DFT results

Task: estimate the vdW-DF-C09 result for CdAs2S4 (space group R-3m).
Answer: electron band mass 0.21 m0

Q: What does r²SCAN give for GaInSc2O6 (space group R3) (uniaxial strain ε = +0.75% along [11-20])?
A: The electron band mass is 0.43 m0.

Q: What does LDA give for C8H6Se2 (space group P21/c) (4 GPa) (remark: doubtful)?
A: The electron band mass is 1.27 m0.

Q: What does HSE give for Al2MgGeO6 (space group R3)?
A: The electron band mass is 0.40 m0.

Q: What does HLE17 give for Ag2VPO6 (space group C2/m) (+2% biaxial strain in the (100) plane) (remark: doubtful)?
A: The electron band mass is 5.42 m0.

Task: estimate the r2SCAN+D3(BJ) result for AlInS2Se (space group Cmc21) (+1.5% equibiaxial strain in (010)).
Answer: electron band mass 0.28 m0

Q: What does GGA-PBEsol give for RhBaRbF6 (space group F-43m)?
A: The electron band mass is 1.94 m0.

Task: estimate the AK13 result for β-SnSe (space group Cmcm) (-1.5% biaxial strain in the (001) plane).
Answer: electron band mass 0.21 m0

Q: What does GGA-PBEsol give for Ag2HfSO6 (space group R3)?
A: The electron band mass is 0.38 m0.

Q: What does HSE06+D3 give for Ga2TeS (space group R3m) (-2% uniaxial strain along [1-100])?
A: The electron band mass is 0.20 m0.

Task: estimate the SCAN result for Al4B3P3As4 (space group R3m) (+1.5% uniaxial deformation along [0001], cell otherwise fixed).
Answer: electron band mass 0.32 m0

Q: What does GGA-PBEsol give for In2MgSiN4 (space group I-42m) (+2.4% equibiaxial strain in (001))?
A: The electron band mass is 0.18 m0.

Q: What does rVV10 give for C2H6Zn (space group P21/c)?
A: The electron band mass is 0.61 m0.

Q: What does LDA give for YLiO2 (space group P4/nmm)?
A: The electron band mass is 0.53 m0.

Task: estimate the r2SCAN+D3(BJ)-ATM result for C4H6N2Te4 (space group P-1) (1 GPa).
Answer: electron band mass 1.05 m0

Task: estimate the r²SCAN result for Li2RbAgTe2 (space group P4mm) (remark: doubtful: the gap is so narrow that the bands may be inverted).
Answer: electron band mass 0.44 m0

Task: estimate the GLLB-SC result for calcium zirconium selenide (CaZrSe3) (space group Pnma) (cell parameters taken from SrZrSe3).
Answer: electron band mass 0.64 m0

Q: What does GGA-PBEsol give for a sheet of stannous sulfide (SnS) (cell parameters taken from SnSe)?
A: The electron band mass is 0.21 m0.

Q: What does GGA-PBEsol give for scheelite-type barium tungsten oxide (strained +2.25% in shear between [001] and [110]) (remark: doubtful)?
A: The electron band mass is 1.61 m0.

Task: estimate the r²SCAN result for Pr2Zr2O5S2 (space group I4/mmm).
Answer: electron band mass 3.43 m0

Q: What does GGA-PBEsol give for VSn2In3Ca3O14 (space group P321) (remark: doubtful)?
A: The electron band mass is 0.89 m0.

Task: estimate the HSE result for GaAl3P2Sb2 (space group Amm2).
Answer: electron band mass 0.19 m0

Q: What does r2SCAN+SOC give for TiHf3S8 (space group R-3m)?
A: The electron band mass is 0.55 m0.

Q: What does GGA-PBEsol give for Cs2ZnSi (space group Cmcm) (-2% biaxial strain in the (001) plane) (remark: doubtful)?
A: The electron band mass is 0.57 m0.